Formula; Space group; System; Method; Remark; Energy of formation [eV per atom]
InScGe2O7; No. 5; -; MS1; doubtful: it includes the strain energy of another functional's geometry; -2.22
V3Zn; No. 221; ferromagnetic configuration; DFT-PBEsol; -; 0.06
RuRh4Ni; No. 38; -; DFT-r2SCAN; doubtful: it includes the strain energy of another functional's geometry; 0.06
In4Ga3P6Sb; No. 160; -; r2SCAN+SOC; doubtful: it includes the strain energy of another functional's geometry; -0.35